First-principles data

Q: What does r2SCAN+rVV10 give for C₁₃H₈CuN₄O₆ [P1̄]?
A: The calculated least direct gap is 1.35 eV.